- Ag-Ga-Al compound Ag8GaAl2 (space group C2/m): r²SCAN volume 16.7 A^3/atom
- β-BaZn2P2: r²SCAN CBM effective mass 0.29 m_e
- C20H22Br2N2O2 (space group P-1): r2SCAN+rVV10 shifted to the HSE06 gap principal refractive index at 589 nm (23° from a) 1.61, refractive index at 589 nm in a direction 48° from the b axis 1.96, refractive index (589 nm, 42° from c) 2.18
- theta-Ni2Si (space group P63/mmc): r²SCAN Bader volume averaged over Ni sites 10.8 Å³, Bader volume averaged over Si sites 10.4 Å³
- SiBPN4 (space group R3): r²SCAN Pugh's ratio B/G 2.35, speed of longitudinal sound waves 11.7 km/s, shear sound velocity 6.09 km/s, vm 6.82 km/s, θ_Debye 893 K, κph,min 2.6 W/m·K
- calcium iron aluminum oxide Ca2FeAlO5 (space group Ima2): r2SCAN+U B0 142 GPa
- SmIrSi3 (space group I4mm): r²SCAN E_form -0.86 eV/atom
- potassium zinc manganese fluoride K3ZnMn2F9 (space group P-3m1): r2SCAN+U CBM effective mass 0.52 m_e